Calculated properties

compound & functional & energy from the start [eV] \\
\hline
Si: silicon with 3 Si added, structure b39126 & PBEsol & 0.50 \\